Computed values

Formula	Case	Theory	Remark	0 K thermochemical threshold energy [eV]
gas-phase ion-pair formation e⁻ + HfCpMe2 → HfMe2⁺ + Cp⁻ + e⁻	-	B2GP-PLYP-D3(BJ)//ωB97X-D3(BJ)	not checked against measurements	9.07
the gas-phase dissociative electron attachment e⁻ + SiMe2(iPr) → SiMe2⁻ + iPr	-	r2SCAN-D4//ωB97X-D3(BJ)	not checked against measurements	1.75
gas-phase dissociative ionization e⁻ + In(NEtMe)3 → In(NEtMe)2 + NEtMe⁺ (rearranged) + 2 e⁻	-	r2SCAN-D4//ωB97X-D3(BJ)	not checked against measurements	7.28
TeCl⁻ + Cl dissociation channel of electron attachment to an isolated TeCl₂ molecule	-	PBE0-D3(BJ)//ωB97X-D3(BJ)	not checked against measurements	0.30
WClBr₂⁻ + Br dissociation channel of electron attachment to an isolated WClBr₃ molecule	-	B2GP-PLYP-D3(BJ)//ωB97X-D3(BJ)	not checked against measurements	1.54
gas-phase dissociative ionization e⁻ + Ir(NMe2)3 → Ir(NMe2)2 + NMe2⁺ + 2 e⁻	-	B2GP-PLYP-D3(BJ)//ωB97X-D3(BJ)	not checked against measurements; a ground state's spin is unsure; the ion is taken intact, though it has a lower isomer	11.96
electron-impact fragmentation of CF₃CH₂CF₃ gas into a rearranged CF₃CHCF₃⁺ cation and the atomic anion H⁻	parent molecule: 1,1,1,3,3,3-hexafluoropropane	r2SCAN-D4//ωB97X-D3(BJ)	not checked against measurements	12.95
gas-phase ion-pair formation e⁻ + mmp → CH3OCH2C(CH3)2⁺ + O⁻ + e⁻	parent molecule: 1-methoxy-2-methyl-2-propoxyl radical	r2SCAN-D4//ωB97X-D3(BJ)	not checked against measurements	9.17
gas-phase ion-pair formation e⁻ + GaCpMe2 → GaCpMe⁺ + CH3⁻ + e⁻	-	B2GP-PLYP-D3(BJ)//ωB97X-D3(BJ)	not checked against measurements	8.49
gas-phase dissociative ionization e⁻ + nPrNH2 → nPr⁺ (rearranged) + NH2 + 2 e⁻	parent molecule: propylamine	r2SCAN-D4//ωB97X-D3(BJ)	-	10.50
gas-phase dissociative ionization e⁻ + HfCl3(NEt2) → HfCl2(NEt2) + Cl⁺ + 2 e⁻	-	B2GP-PLYP-D3(BJ)//ωB97X-D3(BJ)	not checked against measurements	18.26
gas-phase dissociative ionization e⁻ + Ru(EtCp)(CO) → Ru(EtCp) + CO⁺ + 2 e⁻	-	B2GP-PLYP-D3(BJ)//ωB97X-D3(BJ)	not checked against measurements	16.57
RuBr(CO)₂⁺ + Br + 2e⁻ channel in electron ionization of gaseous RuBr₂(CO)₂	-	r2SCAN-D4//ωB97X-D3(BJ)	not checked against measurements	11.34
gas-phase dissociative ionization e⁻ + GaEtCl → GaCl⁺ + C2H5 + 2 e⁻	-	CCSD(T)//ωB97X-D3(BJ)	not checked against measurements	10.61
the gas-phase ion-pair formation e⁻ + InMe2(vinyl) → InMe2⁺ + C2H3⁻ + e⁻	-	ωB97M-V//ωB97X-D3(BJ)	not checked against measurements	8.21
CF₃⁺ + SiF + 2e⁻ fragmentation channel of gas-phase Si(CF₃)F under electron impact	-	ωB97M-V//ωB97X-D3(BJ)	not checked against measurements	12.04